{"formula": "Al/Rh-terminated RhAl(110) with one Al atom 4.3 Å below the surface replaced by H", "case": "H sits at the side of the vacancy, whose formation is included", "xc": "rev-vdW-DF2", "height h of H above the top atoms of the bare surface [angstrom]": -3.25, "off-site relaxation distance of hydrogen [angstrom]": 1.06, "distance between H and the closest Rh atom [angstrom]": 1.74, "H Bader charge [e]": -0.09, "Δr_max (host atoms) [angstrom]": 0.08}
{"formula": "subsurface H interstitial in Ru(10-11)", "case": "the most weakly bound atom of an adsorbed layer of 10.6 H atoms/nm² (7 per cell), with the others left on the surface, most stable site up to 2.15 Å deep", "xc": "rev-vdW-DF2", "height h of H above the top atoms of the bare surface [angstrom]": -0.95, "distance between H and the closest Ru atom [angstrom]": 1.83, "distance from H to its nearest H neighbor in the adlayer [angstrom]": 2.42, "H Bader charge [e]": -0.16}